DFT results

amorphous Si:H at 10 at.% H concentration (cell composition H12Si108), reaction Si-Si + HF → Si-F + H-Si of one molecule with one Si-Si bond, at one 2.36 Å bond picked as typical, with the attacked Si bonded to 4 Si, and the leaving Si to 4 Si at angles of 88°, 102° and 111° to the bond, in the product by r2SCAN+rVV10 (remark: a learned potential made the glass; other bonds change too) → r(Si_attacked···Si_leaving) 3.25 angstrom, distance between the attacked Si and the F of the molecule 1.78 angstrom, F(molecule)–H(transferred) distance 2.55 angstrom, separation between the departing silicon and the hydrogen being transferred 1.54 angstrom
silicon-rich amorphous SiN:H containing 13 at.% hydrogen (modeled as Si52N56H16), reaction Si-Si + H2O → Si-OH + H-Si of one molecule with one Si-Si bond, at one 2.6 Å bond picked for a low transition state, with the attacked Si bonded to 2 N and 2 Si, and the leaving Si to 1 N and 3 Si at angles of 109°, 112° and 126° to the bond, with the molecule beside it, before it reacts by r2SCAN+rVV10 (remark: the glass is a bond-switching model) → r(Si_attacked···Si_leaving) 2.60 angstrom, distance between the attacked Si and the O of the molecule 3.81 angstrom, O(molecule)–H(transferred) distance 0.97 angstrom, separation between the departing silicon and the hydrogen being transferred 3.74 angstrom
amorphous SiOₓ with x = 1.5 (modelled as Si44O66), reaction Si-Si + HF → Si-F + H-Si of one molecule with one Si-Si bond, at one 2.32 Å bond picked as typical, with the attacked Si bonded to 3 O and 1 Si, and the leaving Si to 2 O and 2 Si at angles of 97°, 109° and 130° to the bond, with the molecule beside it, before it reacts by r2SCAN+rVV10 (remark: the glass is a bond-switching model) → r(Si_attacked···Si_leaving) 2.33 angstrom, distance between the attacked Si and the F of the molecule 3.08 angstrom, F(molecule)–H(transferred) distance 1.00 angstrom, separation between the departing silicon and the hydrogen being transferred 3.51 angstrom